Computed values

Within rev-vdW-DF2, the reaction H2* → 2 H* on N(CH3)2-precovered (3.3 nm⁻²), Al/Co-terminated CoAl(110) (surface cell area 0.91 nm²) (remark: the saddle is mainly another motion than the bond's breaking) is found to have a H···H distance in the TS, breaking bond of 0.77 Å, a ν_imag of the transition state (magnitude, slab frozen) of 398 cm⁻¹, a net Bader charge of the adsorbate at the transition state of -0.05 e and a zero-point energy contribution to the forward activation barrier of -0.01 eV.